Calculations on a neutral S-on-Se antisite (SSe) in Pb3S2Se (P-3m1, No. 164) (pure-element reservoirs, 36-atom supercell) with DFT-PBEsol (remark: doubtful) yield a formation energy of -0.04 eV.

With GW (G0W0 from PBEsol), we obtain for ScInGaAlN4 (P2/m) a calculated band gap of 2.64 eV.

With PET-MAD-S 1.6 (machine-learned potential), we obtain for a Se substitutional on As (SeAs) in SrCu4As2 (R-3m, No. 166) (1 out of 8) a substitution energy of -0.24 eV.

With PBE+D3(BJ), we obtain for a neutral native Na interstitial (Na_i) in NaBr (R-3m, No. 166) (Br-rich chemical potentials, 32 atoms per supercell, biaxial ε_∥ = +1.5% in (111)) (remark: doubtful: it includes the strain energy of another functional's geometry) a formation energy of 5.15 eV.

With PBE+rVV10L, we obtain for the (11-20) face of LiBaBi (P-6m2, No. 187) (film thickness 9.7 Å) (remark: doubtful: the gap is so narrow that the bands may be crossed or inverted) a calculated band gap of 0.08 eV.

Calculations on a neutral N vacancy (next to 1 Al and 3 In) in InAlN2 (P3m1) (under +1.6% of biaxial strain in the (0001) plane (on the ordered crystal's own axes), 36-atom cell) with AM05 (remark: doubtful) yield a net spin moment of the cell of 0.001 μB and a largest spin moment on one atom of 0.000 μB.

Calculations on the (110) face of body-centered tetragonal ZnO (film thickness 9.8 Å) with DFT (r2SCAN) yield a calculated smallest direct gap of 1.534 eV. Experimentally, bulk ZnO (P63mc) has a band gap of 3.2 eV (bulk).

Calculations on the (010) face of demicheleite-(I) (BiSI) (Pnma, No. 62) (film thickness 6.3 Å) with DFT (r2SCAN) yield a surface energy of 0.39 J/m².

Calculations on a neutral Mg-on-Hf antisite (MgHf) in MgHfB4 (Pmmm, No. 47) (periodic cell with 24 atoms) with DFT (r2SCAN) yield a mean outward shift of the defect site's first shell of neighbours of 0.021 Å and a largest shift of a host atom of 0.042 Å.

With DFT-PBEsol, we obtain for a (100) film of TiSi (approximately 13 Å thick) a lattice constant a of 3.623 Å, a lattice constant b of 4.964 Å, a mean distance to the nearest neighbour of 2.448 Å and a height between the outermost atoms of 11.29 Å.

With DFT-PBE, we obtain for the neutral As vacancy (VAs) in ordered InP0.5As0.5 (P-4m2, No. 115) (periodic cell with 32 atoms) a mean outward shift of the defect site's first shell of neighbours of -0.309 Å and a largest shift of a host atom of 0.426 Å.

With WC, we obtain for a Lu substitutional on Ca (LuCa) in cotunnite-type CaH2 (Pnma, No. 62) (1 out of 8) (remark: doubtful: it includes the strain energy of another functional's geometry) a substitution energy of 0.64 eV.